DFT results

HCOOH adsorbed on Mo(110) precovered with 1.7 C6H6 per nm², 1.75 nm² cell | rev-vdW-DF2 | d_min(O–Mo), adsorbate O to surface Mo: 2.17 Å | d_min(C–Mo), adsorbate C to surface Mo: 2.20 Å | r_max(O–C), adsorbate-internal bonds: 1.48 Å | d_C–H of the adsorbed species: 1.11 Å | d_O–H of the adsorbed species: 0.98 Å